According to HSE06, CuCoRhF₆ (P312, No. 149) (spins parallel) has a largest single-site spin moment (m_max) of 2.771 μB.

According to PBEsol+DMFT, Co₃Bi (I4/mmm, No. 139) has a largest local d moment surviving at long times in the paramagnet of 1.212 μB, a maximum instantaneous local moment of a d shell of 1.684 μB and a quasiparticle mass enhancement of 2.873.

At the LDA level, C₁₇H₂₂B₁₀ (P1̄, No. 2) (at 1 GPa) (remark: doubtful) shows a mh* (harmonic average over directions) of 3.272 m_0.

According to HSE06, CaIn2GeO6 (R-3) has a calculated energy gap of 4.0 eV.

At the r2SCAN level, Ni₃Cu₇ (C2/m, No. 12) (+3% biaxial strain in the (010) plane, other dimensions held) shows an electronic DOS in a window of about ±0.2 eV centered on the Fermi energy of 0.610 states/eV per atom, a strain energy per atom of 21.37 meV per atom and a mean in-plane normal stress in the tension-positive convention of 9.798 GPa.

At the SG4 level, Sr₃CaZn₄O₈ (Pm, No. 6) shows a calculated direct band gap of 2.106 eV.

At the r2SCAN level, La₄Ge₂SSe (Imma, No. 74) (Imma order with 62% unlike pairs) shows a formation energy of -1.7 eV/atom.

At the HSE06 level, Rb₂TeCl₄Br₂ (I4/mmm, No. 139) shows a calculated energy gap of 3.0 eV.

At the r2SCAN level, ZrCu4Zn (F-43m) shows a volume per atom of 14 Å³/atom.

According to r2SCAN, MnFe₂MgN (P4/mmm, No. 123) (+2% biaxial strain in the (001) plane) (remark: doubtful: it relaxed to a cell whose proportions differ from the given one's by over 8%) has a calculated energy gap of 0.0 eV.

According to SevenNet-0 (machine-learned potential), Pt2Co5Ni3 (P3m1) (at 20 GPa) has a volume per atom of 11 Å³/atom.

At the r2SCAN+D3(BJ) level, Al4Ge4Te3S (Pm) shows a volume per atom of 27 Å³/atom.

At the PET-MAD-S 1.6 (machine-learned potential) level, MgIr₂Ga₂ (P4/mbm, No. 127) shows a formation energy of -0.5 eV/atom.

According to r2SCAN-L, D019 Ti₃In (+1% uniaxial strain along [1-100]) has an electronic DOS in a window of about ±0.2 eV centered on the Fermi energy of 0.942 states/eV per atom.

At the PBEsol level, Mg₃PtAu₂ (P4/mmm, No. 123) shows a lowest optical phonon frequency at Γ (imaginary shown as negative) of 61.35 cm-1.

According to LDA, wurtz-stannite MgCu₂SiS₄ (+0.75% biaxial strain in the (100) plane) has a conduction-band effective mass of 0.23 m_0.